Calculated properties

Q: What does r2SCAN+rVV10 give for BiBO3 (R-3c)?
A: The ΔEf is -2.01 eV/atom.

Q: What does r2SCAN+rVV10 give for Ga₂RuO₅(O₂) (P1)?
A: The magnetic moment is 0.00 μ_B/atom.

Task: estimate the G₀W₀@HSE06 result for NaLi₂Ti₃H₃F₁₈ (P1) (start: HSE06).
Answer: min. Eg^dir (G0W0, HSE06 start) 9.71 eV and G0W0 offset of the lowest direct gap above the band gap (HSE06 starting point) 0.00 eV

Task: estimate the DFT (r2SCAN) result for Mn₃Ir₄Ge (P6̄m2).
Answer: volume per atom 14.1 Å³ per atom

Q: What does r2SCAN+rVV10 give for a MgTe(111) slab (Pm3̄n)?
A: The surface energy σ is 0.27 J m⁻².

Q: What does DFT (r2SCAN) give for YMgIr2Zn2 (Imm2)?
A: The ρ is 10.37 g/cm3, the energy relative to competing phases is 4 meV/atom, the atomization energy per atom is 4.43 eV/atom and the Fermi-level density of states is 0.50 per eV per atom.

Q: What does DFT (r2SCAN) give for double perovskite Ba2MnWO6 (Fm-3m)?
A: The μ_0M (r2SCAN) is 0.00 T.

Q: What does DFT (r2SCAN) give for LiFeSi₂O₆ (C2) (start: r²SCAN)?
A: The energy gap Eg of the r²SCAN calculation used as input to G₀W₀ is 2.61 eV.